wurtzite CoO(0001) with 5.7 bridging OH per nm² (a model of cobalt's native oxide), carrying the product of Ru(tmm)(CO)3 → C7H5O3Ru* + H* (by C-H scission, and then H2O leaves to the gas, taking the surface's OH with it), reaction Ru(CO)3(C4H5)* + H2 → Ru(CO)2(C4H5)(H2)* + CO, 1.40 nm² cell, gas at 10 Pa by transition-state theory on HSE06-D3(BJ)//r²SCAN+rVV10 (remark: not checked against measurements; a lower path may exist; the precursor's own reaction is doubtful) -> kB T² d ln k/dT for the reaction from the adsorbed state at 250 °C 2.63 eV, decadic logarithm of the rate coefficient in s⁻¹ for reaction out of the adsorbed state at 250 °C -14.2, log10 of the reverse rate constant in s⁻¹ at 250 °C 8.9, log10 of the reactive uptake coefficient at 250 °C -26.6
amorphous Si3N4 with 4.3 NH2 and 4.3 NH per nm², reaction N-H* + HfCl4 → N-HfCl3* + HCl at a full inhibitor layer of pinacolborane (bound by HBpin + H* → BC6H12O2* + H2; 1.7 per nm²), 1.16 nm² cell, gas at 10 Pa by transition-state theory on HSE06-D3(BJ)//r²SCAN+rVV10 (remark: not checked against measurements; an unconfirmed saddle; its edge-sharing tetrahedra may be unusually reactive; one patch of a glass that a learned potential made; the slab has a lower form; with estimated vibrations) -> kB T² d ln k/dT for the reaction from the adsorbed state at 250 °C 1.25 eV, decadic logarithm of the rate coefficient in s⁻¹ for reaction out of the adsorbed state at 250 °C 1.0, log10 of the reverse rate constant in s⁻¹ at 250 °C 10.1, log10 of the reactive uptake coefficient at 250 °C -0.1
methylated amorphous SiO2 as a model for SiOCH, with 2.8 Si–CH3 nm⁻² and 1.4 OH nm⁻², reaction O-H* + Ru(tmm)(CO)3 → O-Ru(CO)3(tmm·H)* (Ru(tmm)(CO)3 = tricarbonyl(trimethylenemethane)ruthenium) at a full inhibitor layer of (3-aminopropyl)triethoxysilane (bound by APTES + H* → SiC7H18NO2* + C2H6O; 0.7 per nm²), 1.45 nm² cell, gas at 10 Pa by transition-state theory on optB88-vdW//r²SCAN+rVV10 (remark: not checked against measurements; one patch of a glass that a learned potential made; the slab may have a lower form; with estimated vibrations) -> kB T² d ln k/dT for the reaction from the adsorbed state at 250 °C 1.50 eV, decadic logarithm of the rate coefficient in s⁻¹ for reaction out of the adsorbed state at 250 °C -1.3, log10 of the reverse rate constant in s⁻¹ at 250 °C 3.9, log10 of the forward rate per site in s⁻¹ at 250 °C, ignoring the reverse reaction -7.3
OH-terminated amorphous HfO2 (6.7 OH nm⁻²), reaction O-H* + ZrCl4 → O-ZrCl3* + HCl at a full inhibitor layer of butanethiol (bound by BuSH + OH* → C4H9S* + H2O; 3.3 per nm²), 1.19 nm² cell, gas at 10 Pa by transition-state theory on rev-vdW-DF2//r²SCAN+rVV10 (remark: not checked against measurements; from a constrained structure, not a true saddle; one patch of a glass that a learned potential made; with estimated vibrations) -> kB T² d ln k/dT for the reaction from the adsorbed state at 250 °C 0.73 eV, decadic logarithm of the rate coefficient in s⁻¹ for reaction out of the adsorbed state at 250 °C 6.1, log10 of the reactive uptake coefficient at 250 °C -0.6
bare (111) face of copper, reaction [C2H3O2]* + Ru(chd)(CO)3 → [C2H3O2]Ru(chd)(CO)2* + CO (Ru(chd)(CO)3 = tricarbonyl(1,3-cyclohexadiene)ruthenium) at a full inhibitor layer of acetic acid (bound by AcOH → C2H3O2* + ½ H2; 6.7 per nm²), less one molecule per cell,, 1.48 nm² cell, gas at 10 Pa by transition-state theory on r²SCAN+rVV10 (remark: not checked against measurements; an unconfirmed saddle; with estimated vibrations) -> kB T² d ln k/dT for the reaction from the adsorbed state at 250 °C 2.03 eV, log10(A / s⁻¹) for the reaction from the adsorbed state at 250 °C 12.5, decadic logarithm of the rate coefficient in s⁻¹ for reaction out of the adsorbed state at 250 °C -7.1, log10 of the reverse rate constant in s⁻¹ at 250 °C 9.4, log10 of the reactive uptake coefficient at 250 °C -19.7
clean CoSi2(111) surface with Si-Co-Si trilayer termination, reaction HfCl4 → HfCl3* + Cl* at a full inhibitor layer of (dimethylamino)trimethylsilane (bound by SiMe3(NMe2) → SiC5H14N* + H*; 2.7 per nm²), 1.10 nm² cell, gas at 10 Pa by transition-state theory on r²SCAN+rVV10 (remark: not checked against measurements; a surface atom is drawn up, over an unknown barrier; from a constrained structure, not a true saddle; the top may be a constrained point on the way into the layer; with estimated vibrations) -> kB T² d ln k/dT for the reaction from the adsorbed state at 250 °C 1.51 eV, log10(A / s⁻¹) for the reaction from the adsorbed state at 250 °C 12.1, decadic logarithm of the rate coefficient in s⁻¹ for reaction out of the adsorbed state at 250 °C -2.5, log10 of the reverse rate constant in s⁻¹ at 250 °C 0.4, log10 of the forward rate per site in s⁻¹ at 250 °C, ignoring the reverse reaction -12.4
bare TiN(100), reaction [C4H9S]* + LaCp3 → C5H5* + [C4H9S]La(C5H5)2 (LaCp3 = tris(cyclopentadienyl)lanthanum) at a full inhibitor layer of butanethiol (bound by BuSH → C4H9S* + ½ H2; 5.6 per nm²), 1.78 nm² cell, gas at 10 Pa by transition-state theory on r²SCAN+rVV10 (remark: not checked against measurements; an inhibitor lifts off the surface, over an unknown barrier; from a constrained structure, not a true saddle; the reference layer relaxed to a lower form; with estimated vibrations) -> kB T² d ln k/dT for the reaction from the adsorbed state at 250 °C 4.53 eV, log10(A / s⁻¹) for the reaction from the adsorbed state at 250 °C 12.7, decadic logarithm of the rate coefficient in s⁻¹ for reaction out of the adsorbed state at 250 °C -30.9, log10 of the reactive uptake coefficient at 250 °C -42.6
bare (0001) face of ruthenium, reaction HfCp(NMe2)3 → C11H22HfN3* + H* (by C-H scission; HfCp(NMe2)3 = (cyclopentadienyl)tris(dimethylamido)hafnium) at a full inhibitor layer of octylphosphonic acid (bound by OctPO3H2 → PC8H18O3* + ½ H2; 5.7 per nm²), 1.57 nm² cell, gas at 10 Pa by transition-state theory on optB88-vdW//r²SCAN+rVV10 (remark: not checked against measurements; a structure isn't fully relaxed; a surface atom is drawn up, over an unknown barrier; from a constrained structure, not a true saddle; with estimated vibrations) -> kB T² d ln k/dT for the reaction from the adsorbed state at 250 °C 8.54 eV, decadic logarithm of the rate coefficient in s⁻¹ for reaction out of the adsorbed state at 250 °C -73.9, log10 of the reactive uptake coefficient at 250 °C -87.5
model Ru native oxide: disordered RuO2 overlayer on Ru(0001), 3.8 OH per nm², reaction O-H* + Hf(NEtMe)4 → O-Hf(NEtMe)3* + HNEtMe (Hf(NEtMe)4 = tetrakis(ethylmethylamido)hafnium), 1.57 nm² cell, gas at 10 Pa by transition-state theory on r²SCAN+rVV10 (remark: this method missed its lab check on sticking probabilities; a lower path may exist; a lower, reacted state exists; a structure isn't fully relaxed; assumes that the by-product leaves before the product settles; includes a change of the surface's moments; includes a rearrangement of the surface; one patch of a glass that a learned potential made; with estimated vibrations) -> kB T² d ln k/dT for the reaction from the adsorbed state at 250 °C 0.32 eV, log10(A / s⁻¹) for the reaction from the adsorbed state at 250 °C 12.7, decadic logarithm of the rate coefficient in s⁻¹ for reaction out of the adsorbed state at 250 °C 9.6, log10 of the forward rate per site in s⁻¹ at 250 °C, ignoring the reverse reaction 4.1
bare (110) face of tungsten, reaction Hf(NMe2)4 → C8H23HfN4* + H* (by C-H scission; Hf(NMe2)4 = tetrakis(dimethylamido)hafnium) at a full inhibitor layer of diethyl disulfide (bound by Et2S2 → 2 C2H5S*; 2.7 per nm²), less one molecule per cell,, 1.48 nm² cell, gas at 10 Pa by transition-state theory on r²SCAN+rVV10 (remark: not checked against measurements; an unconfirmed saddle; with estimated vibrations) -> kB T² d ln k/dT for the reaction from the adsorbed state at 250 °C 0.42 eV, log10(A / s⁻¹) for the reaction from the adsorbed state at 250 °C 8.5, decadic logarithm of the rate coefficient in s⁻¹ for reaction out of the adsorbed state at 250 °C 4.5, log10 of the reverse rate constant in s⁻¹ at 250 °C 0.8, log10 of the reactive uptake coefficient at 250 °C -6.9
OH-terminated amorphous Al2O3 (7.2 OH nm⁻²), reaction O-[C3H9Si]* + WF6 → O-WF5* + [C3H9Si]F at a full inhibitor layer of (dimethylamino)trimethylsilane (bound by SiMe3(NMe2) + H* → SiC3H9* + C2H7N; 2.7 per nm²), 1.11 nm² cell, gas at 10 Pa by transition-state theory on r²SCAN+rVV10 (remark: not checked against measurements; one patch of a glass that a learned potential made; the slab has a lower form; with estimated vibrations) -> kB T² d ln k/dT for the reaction from the adsorbed state at 400 °C 0.89 eV, log10(A / s⁻¹) for the reaction from the adsorbed state at 400 °C 10.5, decadic logarithm of the rate coefficient in s⁻¹ for reaction out of the adsorbed state at 400 °C 3.8, log10 of the reverse rate constant in s⁻¹ at 400 °C -3.8, log10 of the reactive uptake coefficient at 400 °C -9.3
Cu2O(100) with 5.6×10¹⁴ cm⁻² bridging OH (copper native oxide model), reaction C2H5O* + H2O → EtOH + OH* at a full inhibitor layer of ethanol (bound by EtOH + OH* → C2H5O* + H2O; 5.6 per nm²), 1.43 nm² cell, gas at 10 Pa by transition-state theory on rev-vdW-DF2//r²SCAN+rVV10 (remark: r2SCAN+rVV10 missed its lab check on layers' densities and losses) -> kB T² d ln k/dT for the reaction from the adsorbed state at 250 °C 0.78 eV, decadic logarithm of the rate coefficient in s⁻¹ for reaction out of the adsorbed state at 250 °C 4.4, log10 of the reverse rate constant in s⁻¹ at 250 °C 9.6, log10 of the reactive uptake coefficient at 250 °C -11.1
Si(100)-(2×1) with one Si–NH2 and one Si–H per dimer and all Si–NH2 sites along the same edge of the row, reaction Si-H* + Ru(EtCp)2 → Si-Ru(EtCp)* + EtCpH (Ru(EtCp)2 = bis(ethylcyclopentadienyl)ruthenium) at a full inhibitor layer of butanethiol (bound by BuSH + NH2* → C4H9S* + NH3; 3.4 per nm²), 1.18 nm² cell, gas at 10 Pa by transition-state theory on optB88-vdW//r²SCAN+rVV10 (remark: not checked against measurements; with estimated vibrations) -> kB T² d ln k/dT for the reaction from the adsorbed state at 250 °C 2.35 eV, decadic logarithm of the rate coefficient in s⁻¹ for reaction out of the adsorbed state at 250 °C -11.5, log10 of the reverse rate constant in s⁻¹ at 250 °C 11.4, log10 of the reactive uptake coefficient at 250 °C -22.2
amorphous MoO3 with 4.1 OH/nm² (model of the native oxide on Mo), reaction C2H3O2* + H2 → AcOH + H* at a full inhibitor layer of acetic acid (bound by AcOH + OH* → C2H3O2* + H2O; 4.1 per nm²), 1.46 nm² cell, gas at 10 Pa by transition-state theory on HSE06-D3(BJ)//r²SCAN+rVV10 (remark: r2SCAN+rVV10 missed its lab check on layers' densities and losses; an upper limit; from a constrained structure, not a true saddle; one patch of a glass that a learned potential made; the reference surface relaxed to a lower form; with estimated vibrations) -> kB T² d ln k/dT for the reaction from the adsorbed state at 250 °C 1.05 eV, decadic logarithm of the rate coefficient in s⁻¹ for reaction out of the adsorbed state at 250 °C 1.6, log10 of the reactive uptake coefficient at 250 °C -11.2
amorphous WO3 with 4.1 OH per nm² (a model of tungsten's native oxide), carrying the product of Mo(PhEt)2 → Mo(PhEt)* + PhEt, reaction Mo(PhEt)* + H2 → Mo(H2)* + PhEt, 1.46 nm² cell, gas at 10 Pa by transition-state theory on r²SCAN+rVV10 (remark: not checked against measurements; a lower path may exist; from a constrained structure, not a true saddle; one patch of a glass that a learned potential made; the precursor's own reaction is doubtful; with estimated vibrations) -> kB T² d ln k/dT for the reaction from the adsorbed state at 250 °C 1.20 eV, log10(A / s⁻¹) for the reaction from the adsorbed state at 250 °C 12.1, decadic logarithm of the rate coefficient in s⁻¹ for reaction out of the adsorbed state at 250 °C 0.6, log10 of the reactive uptake coefficient at 250 °C -12.4
Mo(110), with half a layer of O in threefold hollows (2×1), reaction Ru(EtCp)2 → C14H17Ru* + H* (by C-H scission, on the surface's metal atoms; Ru(EtCp)2 = bis(ethylcyclopentadienyl)ruthenium), 1.12 nm² cell, gas at 10 Pa by transition-state theory on r²SCAN+rVV10 (remark: this method missed its lab check on sticking probabilities) -> kB T² d ln k/dT for the reaction from the adsorbed state at 250 °C 0.58 eV, log10(A / s⁻¹) for the reaction from the adsorbed state at 250 °C 12.6, decadic logarithm of the rate coefficient in s⁻¹ for reaction out of the adsorbed state at 250 °C 7.1, log10 of the reverse rate constant in s⁻¹ at 250 °C 4.9, log10 of the reactive uptake coefficient at 250 °C -0.4